DFT results

Crystal	Symmetry	Case	Functional	Remark	Result
baddeleyite-type hafnium oxide	-	W–Si defect pair (W<sub>Hf</sub>–Si<sub>Hf</sub>), charge +1, spin 1/2, about C1 symmetry, nucleus: O with 1 W at 1.91 Å and 2 Hf at 2.23 to 2.28 Å, 1.91 Å from the atom with the most spin	r2SCAN on HSE06 geometries	-	¹⁷O C<sub>Q</sub> 2.09 MHz; atomic spin population (Voronoi partitioning) 0.024 electrons
monoclinic zirconia	P2<sub>1</sub>/c, #14	Nb–Ga defect pair (Nb<sub>Zr</sub>–Ga<sub>Zr</sub>), charge -1, spin 1/2, about C1 symmetry, nucleus: O with 1 Nb at 2.00 Å and 2 Zr at 2.10 to 2.14 Å, 2.0 Å from the atom with the most spin	DD-PBE0 on HSE06 geometries	the sign means little, as η is near 1	¹⁷O C<sub>Q</sub> -1.39 MHz